Computed values

Formula  Symmetry  System  Method  Remark  Result  observed
Se1 Te1 Zn2  I-42d  (110) facet, thickness t = 6.2 Å  hybrid DFT (HSE06)  -  calculated band gap 2.7 eV  bulk ZnSe0.5Te0.5 (alloy, F-43m): band gap 2.12 eV
Ta6 Zn7  R-3m  (10-11) facet, thickness t = 8.5 Å  hybrid DFT (HSE06)  -  work function 4.1 eV  -
Al1 Cl3  R-3  -  optB88-vdW  doubtful  electron effective mass m* 0.50 m_0  -
Ge3 Si11  Cm  -  SevenNet-l3i5 (machine-learned potential)  -  formation energy 0.0 eV atom⁻¹  -
Fe2 Pb3 Sn1  Fmm2  -  SevenNet-l3i5 (machine-learned potential)  -  transverse wave speed cT in a polycrystalline solid 1.197 km/s; θD from elastic constants 145.1 K  -
Nb1 Sn1 Ti2  P42/mmc  -  SOGGA11  -  electronic DOS in a window of about ±0.4 eV centered on the Fermi energy 1.404 states/eV per atom  -
As3 La8 Pt1 Te4  R-3m  Br_Te (site 1 of 2), site fraction 1/8  PET-OMAD-S (machine-learned potential)  -  substitution energy 0.1 eV  -
S1 Sb2 W1  C2/m  (010) facet, thickness t = 6.4 Å  DFT (r2SCAN)  -  work function 4.2 eV  -
UPt3  P63/mmc  (0001) surface, 7.4 Å film  DFT (r2SCAN)  doubtful: the cell isn't fully relaxed  work function 4.4 eV  -
Fe2 Ni7  P-31m  -  DFT (r2SCAN)  -  electronic DOS in a window of about ±0.2 eV centered on the Fermi energy 0.840 states/eV per atom; DOS spin polarization near EF -65.38 %; largest atomic spin magnetic moment 3.010 μ_B  -
B4 Co4 Ta1 Y1  P4/mmm  neutral Y_Co, calculated in a cell of 40 atoms  DFT (r2SCAN)  -  average outward displacement of the defect's nearest neighbors 0.380 angstrom; maximum host-atom displacement Δr_max 0.614 angstrom  -
Co2ZrSi2  I4/mmm  Cd substituting for Zr, 1 in 5  AM05  -  electronic DOS in a window of about ±0.4 eV centered on the Fermi energy 0.571 states/eV per atom  -
Hf3 O8 Sn1  P2  Zr_Hf (site 1 of 3), site fraction 1/6  r2SCAN+D3(BJ)  -  substitution energy 0.2 eV  -
La1 Pt4 Zn1  F-43m  Ag_Pt, site fraction 1/16  r2SCAN+rVV10  -  substitution energy 0.9 eV  -
Bi1 In2 Sb3 Te9  P1  neutral F_i, calculated in a cell of 30 atoms  r2SCAN+D3(BJ)  -  electronic DOS in a window of about ±0.4 eV centered on the Fermi energy 0.243 states/eV per atom  -
Au3In4Sb2  Immm  -  optB88-vdW  doubtful  electronic DOS in a window of about ±0.2 eV centered on the Fermi energy 0.298 states/eV per atom  -
Mo1 W3  P4/mmm  neutral W_Mo, 32-atom host supercell, W-rich regime  PET-OMat-S (machine-learned potential)  -  ΔEf 0.0 eV  -
C1 N2 V1 W2  P3m1  neutral Vac_C, calculated in a cell of 24 atoms  DFT (r2SCAN)  -  average outward displacement of the defect's nearest neighbors 0.010 angstrom; maximum host-atom displacement Δr_max 0.079 angstrom  -
InGa3PAs3  P1  (010) surface, 6.0 Å film  DFT (r2SCAN)  -  calculated lowest direct bandgap 0.867 eV  -
P1 Ru1 Ti1  P-62m  -  DFT (PBEsol)  -  volume per atom 13 A^3/atom  -
Mo1 Ta3 W2  P4/mmm  (110) facet, thickness t = 9.1 Å  DFT (PBEsol)  -  calculated band gap 0.0 eV  -
Au2 Cu3 In1 Sn6  Cm  neutral V_Cu (next to 1 Au, 1 Cu and 6 Sn), relative to the pure elements, supercell of 36 atoms  DFT (PBEsol)  -  ΔEf 0.3 eV  -
Heusler Co2FeSi  -  Ir_Co, site fraction 1/16  PBEsol+DMFT  -  largest persistent d-electron local moment in the paramagnet 2.533 μ_B; largest instantaneous d-electron local moment 2.734 μ_B  -
Nb8Pb  I4/mmm  -  SevenNet-0 (machine-learned potential)  -  volume per atom 19 A^3/atom  -